Formula & System & Functional & Remark & Result \\
\hline
p(2×2) asymmetric-dimer reconstruction of clean Si(100) & surface Si atom (bonded to 3 Si, and to C of the adsorbate; 0.4 Å below the adsorbate-free surface's top heavy atom) beside intact adsorbed EtCOOH, coverage 0.85 per nm² & PBEsol ΔSCF on r2SCAN+rVV10 geometries & - & BE(Si 2p3/2) relative to E_vac of the surface prior to adsorption (single-line experimental calibration) 104.23 eV; ΔEB(Si 2p3/2) relative to the substrate line -0.11 eV \\
α-cristobalite SiO2(101) with 4.9 Si-CH3 per nm² & surface Si atom (bonded to 3 O, and to O of the adsorbate; 2.3 Å below the adsorbate-free surface's top heavy atom) beside reacted CO2 (turned into C2H3O2 (with CH3 from the slab, on Si)), coverage 0.61 per nm² & r2SCAN ΔSCF on r2SCAN+rVV10 geometries & its lab check passed, but had no case like this; other products may be lower & BE(Si 2p3/2) relative to E_vac of the surface prior to adsorption (single-line experimental calibration) 107.84 eV; ΔEB(Si 2p3/2) relative to the substrate line 0.38 eV; Si 2p3/2 initial-state shift vs. the substrate line 0.34 eV; Si 2p3/2 final-state shift vs. the substrate line 0.04 eV \\
H-terminated 4H-SiC(0001) (one H per surface Si) & surface Si atom (bonded to 3 C, and to O and Ru of the adsorbate; 0.1 Å above the adsorbate-free surface's top heavy atom; one of 2 alike) beside reacted RuO4 (split into ORu (on C and Si) and 3 × OH (with H from the slab, on Si)), coverage 1.02 per nm² & r2SCAN ΔSCF on r2SCAN+rVV10 geometries & its lab check passed, but had no case like this; other products may be lower & BE(Si 2p3/2) relative to E_vac of the surface prior to adsorption (single-line experimental calibration) 105.94 eV; ΔEB(Si 2p3/2) relative to the substrate line 0.31 eV; Si 2p3/2 initial-state shift vs. the substrate line 0.23 eV; Si 2p3/2 final-state shift vs. the substrate line 0.08 eV \\
clean C54-TiSi2(001) & Si atom (in SiH2; bonded to 2 H, and to 2 Si and Ti of the surface) of reacted SiH2Cl2 (split into SiH2 (on Si and Ti) and 2 × Cl (on Ti)), coverage 0.64 per nm² & RPBE ΔSCF on r2SCAN+rVV10 geometries & its lab check passed, but had no case like this; the thin slab distorts; the surface is metastable, as it has a lower form; other products may be lower & Si 2p3/2 core-level binding energy relative to EF (calibrated against one experimental peak) 99.44 eV; ΔEB(Si 2p3/2) relative to the substrate line 0.36 eV \\
amorphous Si3N4 with NH2 and NH surface densities of 4.3 and 4.3 nm⁻², respectively & Si atom (bonded to 3 Cl and Si, and to N of the surface) of intact adsorbed Si2Cl6, coverage 0.86 per nm² & HSE06 ΔSCF on r2SCAN+rVV10 geometries & its lab check passed, but had no case like this; one small patch, and a learned potential made the glass; the surface is metastable, as it has a lower form & BE(Si 2p3/2) relative to E_vac of the surface prior to adsorption (single-line experimental calibration) 106.77 eV; ΔEB(Si 2p3/2) relative to the substrate line 1.50 eV \\
amorphous InGaZnO4 with a surface OH density of 6.9 nm⁻² & Si atom (bonded to 2 N and 2 C) of intact adsorbed SiMe2(NMe2)2, coverage 0.86 per nm² & PBEsol ΔSCF on r2SCAN+rVV10 geometries & its lab check passed, but had no case like this; one small patch, and a learned potential made the glass; the surface is metastable, as it has a lower form; a bond of the surface opens & BE(Si 2p3/2) relative to E_vac of the surface prior to adsorption (single-line experimental calibration) 106.00 eV \\
clean NiSi(010) slab (Miller indices referred to the Pnma cell with b shortest) & surface Si atom (bonded to 4 Ni and Si, and to Cl of the adsorbate; level with the adsorbate-free surface's top heavy atom) beside intact adsorbed WOCl4, coverage 0.89 per nm² & RPBE ΔSCF on r2SCAN+rVV10 geometries & its lab check passed, but had no case like this; the thin slab distorts; the surface is metastable, as it has a lower form; at best metastable, as a reacted form is lower & Si 2p3/2 core-level binding energy relative to EF (calibrated against one experimental peak) 99.91 eV; ΔEB(Si 2p3/2) relative to the substrate line 0.23 eV \\
Ru(0001) (clean surface) & Si atom (in H3NSi3; bonded to H and N, and to 3 Ru of the surface) of reacted trisilylamine (split into H6NSi3 (on Ru) and 3 × H (on Ru)), coverage 0.99 per nm² & r2SCAN ΔSCF on r2SCAN+rVV10 geometries & its lab check passed, but had no case like this; other products may be lower & Si 2p3/2 core-level binding energy relative to EF (calibrated against one experimental peak) 99.99 eV \\
Al2O3(0001) (α phase, clean surface) & Si atom (bonded to 2 H and 2 I, and to O of the surface) of intact adsorbed SiH2I2, coverage 0.73 per nm² & PBEsol ΔSCF on r2SCAN+rVV10 geometries & its lab check passed, but had no case like this; at best metastable, as a reacted form is lower & BE(Si 2p3/2) relative to E_vac of the surface prior to adsorption (single-line experimental calibration) 107.66 eV \\
Si0.5Ge0.5(100), with OH on each dimer's Si and H on its Ge, on alternate sides of the row & surface Si atom (bonded to O, Si and Ge, and to O of the adsorbate; 1.4 Å below the adsorbate-free surface's top heavy atom) beside reacted acetylacetone (enol) (inserted into a surface Ge-Si bond), coverage 0.82 per nm² & PBEsol ΔSCF on r2SCAN+rVV10 geometries & one random arrangement of the alloy; other products may be lower & BE(Si 2p3/2) relative to E_vac of the surface prior to adsorption (single-line experimental calibration) 105.31 eV; ΔEB(Si 2p3/2) relative to the substrate line 1.54 eV \\
(111)-oriented CoSi2 with a bare surface ending in the atomic planes Si, Co, Si & surface Si atom (bonded to 3 Co and 2 Si, and to C of the adsorbate; level with the adsorbate-free surface's top heavy atom) beside intact adsorbed W(CO)6, coverage 0.91 per nm² & RPBE ΔSCF on r2SCAN+rVV10 geometries & its lab check passed, but had no case like this; partly dissociated, with a bond stretched by over 18%; at best metastable, as a reacted form is lower & Si 2p3/2 core-level binding energy relative to EF (calibrated against one experimental peak) 99.19 eV; ΔEB(Si 2p3/2) relative to the substrate line -0.30 eV \\
clean NiAl(110) & Si atom (in Cl5Si2; bonded to 3 Cl and Si) of reacted Si2Cl6 (split into Cl5Si2 (on Ni) and Cl (on Al and Ni)), coverage 1.08 per nm² & r2SCAN ΔSCF on r2SCAN+rVV10 geometries & its lab check passed, but had no case like this; other products may be lower & Si 2p3/2 core-level binding energy relative to EF (calibrated against one experimental peak) 102.23 eV \\